Computed values

Formula; Space group; System; Theory; Result; lab value
Sc2Ga2AlN5; C2/m; N-site S (next to 4 Ga and 2 Sc), 1 out of 15; r2SCAN+D3(BJ); "calculated widest gap in the density of states around EF 1.541 eV; calculated electronic gap between occupied and empty levels 0.000 eV"; -
monoclinic WO3; P21/c; Y substituting for W (site 2 of 2), 1 in 8; r2SCAN+rVV10; "calculated widest gap in the density of states around EF 1.017 eV; calculated electronic gap between occupied and empty levels 0.866 eV"; WO3 (P21/c): band gap 2.6 eV (n-type)
MgHg2Te3; Imm2; Mg-site Be, 1 out of 5; HSEsol; "calculated widest gap in the density of states around EF 0.913 eV; calculated electronic gap between occupied and empty levels 0.913 eV"; -
NaAlP2S6; Fdd2; neutral Al vacancy, 40 atoms/cell; HSE06 hybrid DFT; "calculated widest gap in the density of states around EF 1.859 eV; calculated electronic gap between occupied and empty levels 0.842 eV; total spin magnetic moment of the cell 1 μ_B; maximum local spin moment 0.191 μ_B"; -
CdPo; F-43m; neutral Po-on-Cd antisite, 32-atom cell; HSE06 hybrid DFT; calculated widest gap in the density of states around EF 0.396 eV; -
HfV2O7 (hafnium vanadate); Pa-3; -; HISS; "calculated widest gap in the density of states around EF 5.040 eV; calculated electronic gap between occupied and empty levels 5.040 eV"; -
Ag8Cu8Ti4SeS15; Cm; -; r2SCAN+D3(BJ)-ATM+SOC; "calculated widest gap in the density of states around EF 1.711 eV; calculated electronic gap between occupied and empty levels 1.711 eV"; -
Zr3Pt4Sb4; I-42m; -; DD-RSH-CAM; "calculated widest gap in the density of states around EF 1.246 eV; calculated electronic gap between occupied and empty levels 1.246 eV"; -